Simulation summary

[transition-state theory on optB88-vdW//r2SCAN+rVV10] amorphous SiO2 with 4.1 OH per 100 Å² of surface, reaction O-[C3H9Si]* + SiH(NMe2)3 → O-SiH(NMe2)2* + [C3H9Si]NMe2 (SiH(NMe2)3 = tris(dimethylamino)silane) at a full inhibitor layer of (dimethylamino)trimethylsilane (bound by SiMe3(NMe2) + H* → SiC3H9* + C2H7N; 2.8 per nm²), at a gas pressure of 10 Pa, in a 1.45 nm² simulation cell (remark: not checked against measurements; one patch of a glass that a learned potential made; the slab has a lower form; with estimated vibrations): log10 of the net rate per site in s⁻¹ at 150 °C, ignoring competing reactions = -27.8, log10 of the net rate per site in s⁻¹ at 250 °C, ignoring competing reactions = -23.1, log10 of the net rate per site in s⁻¹ at 350 °C, ignoring competing reactions = -20.0